r2SCAN predicts that AgCu₃ (space group P4/mmm, #123) has a plasma frequency of 8.32 eV, a rms Fermi velocity of 11.1 ×10⁵ m/s, a resistivity times mean free path of 8.16 ×10⁻¹⁶ Ω m², a lowest plasma frequency of 8.08 eV, a highest plasma frequency of 8.78 eV and a resistivity times mean free path along best axis of 8.07 ×10⁻¹⁶ Ω m².